Calculated properties

| crystal | space group | case | expt. | method | remark | εs |
|---|---|---|---|---|---|---|
| Al2Ga2InP5 | I-4m2, #119 | under biaxial strain of -3% in the (001) plane | - | PBEsol | - | 12.0 |
| SrSi4O9 | C2, #5 | - | - | PBEsol | - | 9.4 |
| CaBa2Te3 | P-3m1, #164 | - | - | PBEsol | - | 12.9 |
| LaCsS2 | R-3m, #166 | - | - | PBEsol | - | 13.1 |
| Hf4N2O5 | I4cm, #108 | - | - | PBEsol | - | 24.1 |
| silica | Ia-3d, #230 | +1.5% (111) biaxial strain, out-of-plane dimension fixed | unstrained SiO2 (amorphous, vitreous silica): static permittivity 3.8 (293 K) | PBEsol | - | 3.6 |
| AgYSe2 | C2/m, #12 | - | - | PBEsol | - | 15.3 |
| Cd2UO5 | C2/c, #15 | under biaxial strain of +1% in the (001) plane | - | PBEsol | - | 15.0 |
| wolframite-type gallium tantalate | P2/c, #13 | - | - | PBEsol | - | 22.5 |
| ThK4S4 | C2/m, #12 | - | - | PBEsol | - | 8.3 |
| B3NP2 | P3m1 | - | - | PBEsol | doubtful | 10.3 |
| Ca2KCsP2 | P4mm, #99 | - | - | PBEsol | - | 14.5 |